Computed values

Cs2Ag2PdBr6 (space group C2/m); r²SCAN+rVV10; average atomic basin volume of cesium from Bader analysis 38.0 Å3; average atomic basin volume of silver from Bader analysis 21.4 Å3; average atomic basin volume of palladium from Bader analysis 20.7 Å3; average atomic basin volume of bromine from Bader analysis 35.0 Å3
CrCuAl (space group P4/nmm); r2SCAN meta-GGA; compression modulus 109 GPa